Simulation summary

La3Li2Sn2 (Immm, orthorhombic), +2.4% biaxial strain parallel to (001); DFT-PBEsol; density of states within about 0.2 eV of the Fermi level 0.994 states/eV per atom; energy relative to the unstrained cell 6.248 meV/atom; mean in-plane stress, positive in tension 1.587 GPa
L12 Ni3Si, +1% biaxial strain parallel to (110); DFT-HSE06; density of states within about 0.2 eV of the Fermi level 0.331 states/eV per atom; mean Fermi velocity 1.933 10⁵ m/s; energy relative to the unstrained cell 2.826 meV/atom; mean in-plane stress, positive in tension 4.259 GPa
BC2V6 (R-3, rhombohedral), +1% biaxial strain parallel to (0001); DFT-r2SCAN; density of states within about 0.2 eV of the Fermi level 0.743 states/eV per atom; energy relative to the unstrained cell 3.522 meV/atom; mean in-plane stress, positive in tension 5.088 GPa
ZrTiSe4 (P2/m, monoclinic), uniaxial strain ∥ [010]: -3%; HSE06+D3(BJ); density of states within about 0.2 eV of the Fermi level 0.073 states/eV per atom; energy relative to the unstrained cell 8.004 meV/atom; uniaxial stress, positive in tension -3.817 GPa
La2Ni4Sb2CN (C2/m, monoclinic), uniaxial strain ∥ [010]: +0.75%; DFT-r2SCAN; density of states within about 0.2 eV of the Fermi level 0.675 states/eV per atom; energy relative to the unstrained cell 0.326 meV/atom; uniaxial stress, positive in tension 0.876 GPa
Nb6GaGe (Pm-3, cubic); WC; density of states within about 0.2 eV of the Fermi level 1.418 states/eV per atom
Cd6SnSiNF (F-43m, cubic); DFT-r2SCAN (remark: doubtful); density of states within about 0.2 eV of the Fermi level 0.298 states/eV per atom
Hf5Al (P-62m, hexagonal); DFT-r2SCAN; density of states within about 0.2 eV of the Fermi level 0.615 states/eV per atom